DFT results

Task: estimate the transition-state theory on rev-vdW-DF2//r2SCAN+rVV10 result for the reaction [C4H9S]* + AlEt3 → Et* + [C4H9S]AlEt2 (AlEt3 = triethylaluminium) at a full inhibitor layer of butanethiol (bound by BuSH → C4H9S* + ½ H2; 6.1 per nm²) on bare Cu(111) surface (1.48 nm² cell, gas at 10 Pa) (remark: not checked against measurements; a higher saddle may lie on the way; a surface atom is drawn up, over an unknown barrier; an inhibitor lifts off the surface, over an unknown barrier; an unconfirmed saddle; with estimated vibrations).
Answer: log₁₀ of the net reaction rate per surface site (s⁻¹) at 150 °C, side reactions ignored -18.2, log₁₀ of the net reaction rate per surface site (s⁻¹) at 250 °C, side reactions ignored -15.0 and log₁₀ of the net reaction rate per surface site (s⁻¹) at 350 °C, side reactions ignored -12.7

Q: What does transition-state theory on optB88-vdW//r2SCAN+rVV10 give for the reaction MoF6 → MoF4* + F* + F* at a full inhibitor layer of butanal (bound by butanal → C4H7O* + ½ H2; 5.9 per nm²) on bare Mo(110) surface (1.54 nm² cell, gas at 10 Pa) (remark: not checked against measurements; each molecule is taken to wait as the bound ion; from a constrained structure, not a true saddle; the adsorbed precursor is ionized, so this holds only at about one per cell; the inhibitors move aside, over an unknown barrier; the top may be a constrained point on the way into the layer; with estimated vibrations)?
A: The log₁₀ of the net reaction rate per surface site (s⁻¹) at 250 °C, side reactions ignored is -7.0, the log₁₀ of the net reaction rate per surface site (s⁻¹) at 400 °C, side reactions ignored is -3.4 and the log₁₀ of the net reaction rate per surface site (s⁻¹) at 550 °C, side reactions ignored is -2.5.

Task: estimate the transition-state theory on rev-vdW-DF2//r2SCAN+rVV10 result for the reaction Ru(tmm)(CO)3 → Ru(tmm)(CO)2* + CO* (Ru(tmm)(CO)3 = tricarbonyl(trimethylenemethane)ruthenium) at a full inhibitor layer of CF3C2H4SH (bound by CF3C2H4SH → C3H4SF3* + ½ H2; 5.6 per nm²), less one molecule per cell, on bare TiN(100) (1.78 nm² cell, gas at 10 Pa) (remark: not checked against measurements; a structure isn't fully relaxed; from a constrained structure, not a true saddle; its electronic state is in doubt; the final products' energy is unknown; with estimated vibrations).
Answer: log₁₀ of the net reaction rate per surface site (s⁻¹) at 150 °C, side reactions ignored -36.9, log₁₀ of the net reaction rate per surface site (s⁻¹) at 250 °C, side reactions ignored -30.3 and log₁₀ of the net reaction rate per surface site (s⁻¹) at 350 °C, side reactions ignored -25.8

Q: What does transition-state theory on r2SCAN+rVV10 give for the reaction HfI4 → HfI3* + I* at a full inhibitor layer of bis(dimethylamino)dimethylsilane (bound by SiMe2(NMe2)2 → SiC4H12N* + C2H6N*; 1.3 per nm²) on bare W(110) surface (1.48 nm² cell, gas at 10 Pa) (remark: not checked against measurements; from a constrained structure, not a true saddle; the inhibitors move aside, over an unknown barrier; the rate leaves out the wait in a deeper state, so may be far too fast; the top may be a constrained point on the way into the layer; with estimated vibrations)?
A: The log₁₀ of the net reaction rate per surface site (s⁻¹) at 250 °C, side reactions ignored is -6.2 and the log₁₀ of the net reaction rate per surface site (s⁻¹) at 350 °C, side reactions ignored is -5.5.

Q: What does transition-state theory on ωB97M-V//r2SCAN+rVV10 give for the reaction O-H* + Ru(EtCp)2 → O-Ru(EtCp)* + EtCpH (Ru(EtCp)2 = bis(ethylcyclopentadienyl)ruthenium) at a full inhibitor layer of (dimethylamino)dimethyl(octyl)silane (bound by SiMe2(nOct)(NMe2) + H* → SiC10H23* + C2H7N; 2.8 per nm²), less one molecule per cell, on a-SiO2 slab with 4.1 surface OH per nm² (1.45 nm² cell, gas at 10 Pa) (remark: not checked against measurements; an unconfirmed saddle; one patch of a glass that a learned potential made; the reference layer relaxed to a lower form; the separated products may be too high; the slab has a lower form; with estimated vibrations)?
A: The log₁₀ of the net reaction rate per surface site (s⁻¹) at 150 °C, side reactions ignored is -19.8, the log₁₀ of the net reaction rate per surface site (s⁻¹) at 250 °C, side reactions ignored is -16.6 and the log₁₀ of the net reaction rate per surface site (s⁻¹) at 350 °C, side reactions ignored is -14.4.

Q: What does transition-state theory on HSE06-D3(BJ)//r2SCAN+rVV10 give for the reaction Ru(chd)(CO)2* + H2 → Ru(chd)(CO)(H2)* + CO on amorphous Ta2O5 (4.7 OH·nm⁻²) following chemisorption of Ru(chd)(CO)3 as Ru(chd)(CO)2* + CO (1.27 nm² cell, gas at 10 Pa) (remark: not checked against measurements; one patch of a glass that a learned potential made; the ligand could probably leave far faster unaided; the precursor's own reaction is doubtful; the slab has a lower form; with estimated vibrations)?
A: The log₁₀ of the net reaction rate per surface site (s⁻¹) at 150 °C, side reactions ignored is -15.5, the log₁₀ of the net reaction rate per surface site (s⁻¹) at 250 °C, side reactions ignored is -11.8, the log₁₀ of the net reaction rate per surface site (s⁻¹) at 350 °C, side reactions ignored is -9.3 and the log₁₀ of the net reaction rate per surface site (s⁻¹) at 450 °C, side reactions ignored is -7.5.

Task: estimate the transition-state theory on rev-vdW-DF2//r2SCAN+rVV10 result for the reaction Co(CO)3(NO) → Co(CO)3* + NO* on bare Co(0001) surface (0.84 nm² cell, gas at 10 Pa) (remark: this method missed its lab check on sticking probabilities; the product can fall back, so it assumes a further step that takes 1 s; with estimated vibrations).
Answer: log₁₀ of the net reaction rate per surface site (s⁻¹) at 150 °C, side reactions ignored -0.8, log₁₀ of the net reaction rate per surface site (s⁻¹) at 250 °C, side reactions ignored -0.6, log₁₀ of the net reaction rate per surface site (s⁻¹) at 350 °C, side reactions ignored -0.4 and log₁₀ of the net reaction rate per surface site (s⁻¹) at 450 °C, side reactions ignored -0.3

Task: estimate the transition-state theory on rev-vdW-DF2//r2SCAN+rVV10 result for the reaction HfCp(NMe2)3 → Hf(C5H5)(NMe2)2* + NMe2* (HfCp(NMe2)3 = (cyclopentadienyl)tris(dimethylamido)hafnium) at a full inhibitor layer of 1-octanethiol (bound by OctSH → C8H17S* + ½ H2; 5.7 per nm²), less one molecule per cell, on bare Ru(0001) surface (1.57 nm² cell, gas at 10 Pa) (remark: not checked against measurements; from a constrained structure, not a true saddle; the final products' energy is unknown; the inhibitors move aside, over an unknown barrier; the reference layer relaxed to a lower form; with estimated vibrations).
Answer: log₁₀ of the net reaction rate per surface site (s⁻¹) at 150 °C, side reactions ignored -71.9, log₁₀ of the net reaction rate per surface site (s⁻¹) at 250 °C, side reactions ignored -59.5 and log₁₀ of the net reaction rate per surface site (s⁻¹) at 350 °C, side reactions ignored -51.0

Q: What does transition-state theory on optB88-vdW//r2SCAN+rVV10 give for the reaction MoO2Cl2 → MoO2Cl2* (in which the surface's Ge-Si bond parts) on hydrogen-passivated Si0.5Ge0.5(100)-(2×1) surface with a single H on every dimer atom (1.22 nm² cell, gas at 10 Pa) (remark: r2SCAN+rVV10 missed its lab check on sticking probabilities; a spin crossing wasn't calculated; a structure isn't fully relaxed; one random arrangement of the alloy; the product can fall back, so it assumes a further step that takes 1 s; with estimated vibrations)?
A: The log₁₀ of the net reaction rate per surface site (s⁻¹) at 150 °C, side reactions ignored is -5.4, the log₁₀ of the net reaction rate per surface site (s⁻¹) at 250 °C, side reactions ignored is -4.4, the log₁₀ of the net reaction rate per surface site (s⁻¹) at 350 °C, side reactions ignored is -4.4 and the log₁₀ of the net reaction rate per surface site (s⁻¹) at 450 °C, side reactions ignored is -5.6.

Task: estimate the transition-state theory on r2SCAN+rVV10 result for the reaction MoOCl4 → MoOCl3* + Cl* on bare Rh(111) surface (0.99 nm² cell, gas at 10 Pa) (remark: this method missed its lab check on sticking probabilities; a lower, reacted state exists; an upper limit; no saddle was found; r2SCAN+rVV10's magnetism here may be an artefact).
Answer: log₁₀ of the net reaction rate per surface site (s⁻¹) at 150 °C, side reactions ignored 4.2, log₁₀ of the net reaction rate per surface site (s⁻¹) at 250 °C, side reactions ignored 4.2, log₁₀ of the net reaction rate per surface site (s⁻¹) at 350 °C, side reactions ignored 4.1 and log₁₀ of the net reaction rate per surface site (s⁻¹) at 450 °C, side reactions ignored 4.1

Q: What does transition-state theory on ωB97M-V//r2SCAN+rVV10 give for the reaction O-H* + Hf(NMe2)4 → O-Hf(NMe2)3* + HNMe2 (Hf(NMe2)4 = tetrakis(dimethylamido)hafnium) at a full inhibitor layer of 1-hexyne (bound by BuCCH + OH* → C6H9* + H2O; 5.0 per nm²) on a-HfO2 slab with 6.7 surface OH per nm² (1.19 nm² cell, gas at 10 Pa) (remark: not checked against measurements; from a constrained structure, not a true saddle; one patch of a glass that a learned potential made; the final products' energy is unknown; with estimated vibrations)?
A: The log₁₀ of the net reaction rate per surface site (s⁻¹) at 150 °C, side reactions ignored is -58.0, the log₁₀ of the net reaction rate per surface site (s⁻¹) at 250 °C, side reactions ignored is -47.9 and the log₁₀ of the net reaction rate per surface site (s⁻¹) at 350 °C, side reactions ignored is -41.1.

Task: estimate the transition-state theory on optB88-vdW//r2SCAN+rVV10 result for the reaction Si-H* + Ru(dmpd)2 → Si-Ru(dmpd)* + Hdmpd (with further changes of bonds; Ru(dmpd)2 = bis(2,4-dimethylpentadienyl)ruthenium) on Si(100) (2×1) reconstructed surface with every dimer atom capped by one H (1.18 nm² cell, gas at 10 Pa) (remark: r2SCAN+rVV10 missed its lab check on sticking probabilities; a lower path may exist; crowded by its periodic images; other bonds change too; the saddle may be that of another motion).
Answer: log₁₀ of the net reaction rate per surface site (s⁻¹) at 150 °C, side reactions ignored -5.3, log₁₀ of the net reaction rate per surface site (s⁻¹) at 250 °C, side reactions ignored -4.4, log₁₀ of the net reaction rate per surface site (s⁻¹) at 350 °C, side reactions ignored -3.7 and log₁₀ of the net reaction rate per surface site (s⁻¹) at 450 °C, side reactions ignored -3.2

Task: estimate the transition-state theory on r2SCAN+rVV10 result for the reaction Hf(OtBu)4 → Hf(OtBu)3* + OtBu* (opening one of the surface's Si-N bonds; Hf(OtBu)4 = tetrakis(tert-butoxo)hafnium) on amorphous Si3N4 slab terminated by F (4.3 per nm²) and NH (4.3 per nm²) (1.16 nm² cell, gas at 10 Pa) (remark: this method missed its lab check on sticking probabilities; a higher saddle may lie on the way; crowded by its periodic images; its edge-sharing tetrahedra may be unusually reactive; one patch of a glass that a learned potential made; the product can fall back, so it assumes a further step that takes 1 s; the slab has a lower form; with estimated vibrations).
Answer: log₁₀ of the net reaction rate per surface site (s⁻¹) at 150 °C, side reactions ignored -6.6, log₁₀ of the net reaction rate per surface site (s⁻¹) at 250 °C, side reactions ignored -8.9, log₁₀ of the net reaction rate per surface site (s⁻¹) at 350 °C, side reactions ignored -10.4 and log₁₀ of the net reaction rate per surface site (s⁻¹) at 450 °C, side reactions ignored -11.6

Task: estimate the transition-state theory on rev-vdW-DF2//r2SCAN+rVV10 result for the reaction Ru(tmm)(CO)3 → Ru(tmm)(CO)2* + CO (Ru(tmm)(CO)3 = tricarbonyl(trimethylenemethane)ruthenium) at a full inhibitor layer of (dimethylamino)trimethylsilane (bound by SiMe3(NMe2) + H* → SiC3H9* + C2H7N; 2.8 per nm²) on OH-terminated wz-CoO(0001), 5.7 bridge-bonded OH per nm², a model for cobalt's native oxide (1.40 nm² cell, gas at 10 Pa) (remark: not checked against measurements; from a constrained structure, not a true saddle; the final products' energy is unknown; this method nearly closes the oxide's gap; with estimated vibrations).
Answer: log₁₀ of the net reaction rate per surface site (s⁻¹) at 150 °C, side reactions ignored -40.1, log₁₀ of the net reaction rate per surface site (s⁻¹) at 250 °C, side reactions ignored -32.6 and log₁₀ of the net reaction rate per surface site (s⁻¹) at 350 °C, side reactions ignored -27.4

Task: estimate the transition-state theory on rev-vdW-DF2//r2SCAN+rVV10 result for the reaction Ru(EtCp)2 → Ru(EtCp)* + EtCp* (Ru(EtCp)2 = bis(ethylcyclopentadienyl)ruthenium) on hydroxylated hexagonal La2O3(0001), with 10.0 OH per nm² (1.20 nm² cell, gas at 10 Pa) (remark: this method missed its lab check on sticking probabilities; crowded by its periodic images; the product can fall back, so it assumes a further step that takes 1 s; the saddle covers only part of the step; the slab has a lower form; the surface has many forms, and lower ones may exist; with estimated vibrations).
Answer: log₁₀ of the net reaction rate per surface site (s⁻¹) at 150 °C, side reactions ignored -31.2, log₁₀ of the net reaction rate per surface site (s⁻¹) at 250 °C, side reactions ignored -28.0, log₁₀ of the net reaction rate per surface site (s⁻¹) at 350 °C, side reactions ignored -25.9 and log₁₀ of the net reaction rate per surface site (s⁻¹) at 450 °C, side reactions ignored -24.3

Q: What does transition-state theory on HSE06-D3(BJ)//r2SCAN+rVV10 give for the reaction Ru(EtCp)* + H2 → RuH(EtCp)* + H* (with that H on an atom that held the fragment) on Cu2O(100) with 5.6 bridging OH per nm² (a model of copper's native oxide), carrying the product of O-H* + Ru(EtCp)(dmpd) → O-Ru(EtCp)* + Hdmpd (1.43 nm² cell, gas at 10 Pa) (remark: not checked against measurements; its electronic state is in doubt; the precursor's own reaction is doubtful; the product can fall back, so it assumes a further step that takes 1 s)?
A: The log₁₀ of the net reaction rate per surface site (s⁻¹) at 150 °C, side reactions ignored is -8.3, the log₁₀ of the net reaction rate per surface site (s⁻¹) at 250 °C, side reactions ignored is -8.7, the log₁₀ of the net reaction rate per surface site (s⁻¹) at 350 °C, side reactions ignored is -8.9 and the log₁₀ of the net reaction rate per surface site (s⁻¹) at 450 °C, side reactions ignored is -9.1.

Q: What does transition-state theory on r2SCAN+rVV10 give for the reaction MoCl5 → MoCl4* + Cl* at a full inhibitor layer of pinacolborane (bound by HBpin + H* → BC6H12O2* + H2; 2.7 per nm²), less one molecule per cell, on a-Al2O3 slab with 7.2 surface OH per nm² (1.11 nm² cell, gas at 10 Pa) (remark: not checked against measurements; from a constrained structure, not a true saddle; one patch of a glass that a learned potential made; the product can fall back, so it assumes a further step that takes 1 s; the slab has a lower form; with estimated vibrations)?
A: The log₁₀ of the net reaction rate per surface site (s⁻¹) at 250 °C, side reactions ignored is -6.7, the log₁₀ of the net reaction rate per surface site (s⁻¹) at 400 °C, side reactions ignored is -8.3 and the log₁₀ of the net reaction rate per surface site (s⁻¹) at 550 °C, side reactions ignored is -9.3.

Q: What does transition-state theory on rev-vdW-DF2//r2SCAN+rVV10 give for the reaction O-H* + Ru(EtCp)2 → O-Ru(EtCp)* + EtCpH (Ru(EtCp)2 = bis(ethylcyclopentadienyl)ruthenium) at a full inhibitor layer of 3-hexyne (bound by hexyne + H* → C6H11*; 2.7 per nm²), less one molecule per cell, on amorphous WO3 with 4.1 × 10¹⁴ OH/cm² (model of W native oxide) (1.46 nm² cell, gas at 10 Pa) (remark: not checked against measurements; from a constrained structure, not a true saddle; one patch of a glass that a learned potential made; the separated products may be too high; with estimated vibrations)?
A: The log₁₀ of the net reaction rate per surface site (s⁻¹) at 150 °C, side reactions ignored is -17.3, the log₁₀ of the net reaction rate per surface site (s⁻¹) at 250 °C, side reactions ignored is -14.3 and the log₁₀ of the net reaction rate per surface site (s⁻¹) at 350 °C, side reactions ignored is -12.3.

Q: What does transition-state theory on optB88-vdW//r2SCAN+rVV10 give for the reaction C4H9S* → C4H9* + S* at a full inhibitor layer of butanethiol (bound by BuSH → C4H9S* + H*; 3.6 per nm²) on clean CoSi2(111) terminated by a Si-Co-Si trilayer (1.10 nm² cell) (remark: r2SCAN+rVV10 missed its lab check on layers' densities and losses; the loss may only thin the layer; the products may lie far above their lowest places; with estimated vibrations)?
A: The log₁₀ of the net reaction rate per surface site (s⁻¹) at 150 °C, side reactions ignored is -2.0, the log₁₀ of the net reaction rate per surface site (s⁻¹) at 250 °C, side reactions ignored is 1.0, the log₁₀ of the net reaction rate per surface site (s⁻¹) at 350 °C, side reactions ignored is 3.0 and the log₁₀ of the net reaction rate per surface site (s⁻¹) at 450 °C, side reactions ignored is 4.5.

Q: What does transition-state theory on r2SCAN+rVV10 give for the reaction MoO2(acac)* + H2 → MoHO2* + Hacac on hydroxylated monoclinic ZrO2(-111), with 4.5 bridging OH per nm², carrying the product of O-H* + MoO2(acac)2 → O-MoO2(acac)* + Hacac (1.33 nm² cell, gas at 10 Pa) (remark: not checked against measurements)?
A: The log₁₀ of the net reaction rate per surface site (s⁻¹) at 150 °C, side reactions ignored is -13.7, the log₁₀ of the net reaction rate per surface site (s⁻¹) at 250 °C, side reactions ignored is -10.5, the log₁₀ of the net reaction rate per surface site (s⁻¹) at 350 °C, side reactions ignored is -8.4 and the log₁₀ of the net reaction rate per surface site (s⁻¹) at 450 °C, side reactions ignored is -6.8.

Task: estimate the transition-state theory on optB88-vdW//r2SCAN+rVV10 result for the reaction Ru(EtCp)2 → C14H17Ru* + H* (by C-H scission; Ru(EtCp)2 = bis(ethylcyclopentadienyl)ruthenium) at a full inhibitor layer of (dimethylamino)trimethylsilane (bound by SiMe3(NMe2) → SiC4H12N* + CH3*; 1.1 per nm²) on bare WC(0001), ending in W (0.88 nm² cell, gas at 10 Pa) (remark: not checked against measurements; an unconfirmed saddle; assumes that the H is carried off; crowded by its periodic images; with estimated vibrations).
Answer: log₁₀ of the net reaction rate per surface site (s⁻¹) at 150 °C, side reactions ignored 4.1, log₁₀ of the net reaction rate per surface site (s⁻¹) at 250 °C, side reactions ignored 3.8 and log₁₀ of the net reaction rate per surface site (s⁻¹) at 350 °C, side reactions ignored 3.3

Task: estimate the transition-state theory on optB88-vdW//r2SCAN+rVV10 result for the reaction O-H* + Ru(EtCp)2 → O-Ru(EtCp)* + EtCpH (Ru(EtCp)2 = bis(ethylcyclopentadienyl)ruthenium) at a full inhibitor layer of butanethiol (bound by BuSH + OH* → C4H9S* + H2O; 4.1 per nm²), less one molecule per cell, on amorphous MoO3 with 4.1 OH per nm² (a model of molybdenum's native oxide) (1.46 nm² cell, gas at 10 Pa) (remark: not checked against measurements; a spectator ligand has slipped on or left its metal; from a constrained structure, not a true saddle; its electronic state is in doubt; one patch of a glass that a learned potential made; other bonds change too; with estimated vibrations).
Answer: log₁₀ of the net reaction rate per surface site (s⁻¹) at 150 °C, side reactions ignored -10.6, log₁₀ of the net reaction rate per surface site (s⁻¹) at 250 °C, side reactions ignored -7.9 and log₁₀ of the net reaction rate per surface site (s⁻¹) at 350 °C, side reactions ignored -6.8

Q: What does transition-state theory on r2SCAN+rVV10 give for the reaction N-H* + Ru(EtCp)2 → N-Ru(EtCp)* + EtCpH (Ru(EtCp)2 = bis(ethylcyclopentadienyl)ruthenium) on θ-TaN(0001) with every next-layer N site taken by NH (0.89 nm² cell, gas at 10 Pa) (remark: this method missed its lab check on sticking probabilities; a structure isn't fully relaxed; crowded by its periodic images; its electronic state is in doubt)?
A: The log₁₀ of the net reaction rate per surface site (s⁻¹) at 150 °C, side reactions ignored is -28.2, the log₁₀ of the net reaction rate per surface site (s⁻¹) at 250 °C, side reactions ignored is -22.8, the log₁₀ of the net reaction rate per surface site (s⁻¹) at 350 °C, side reactions ignored is -19.1 and the log₁₀ of the net reaction rate per surface site (s⁻¹) at 450 °C, side reactions ignored is -16.4.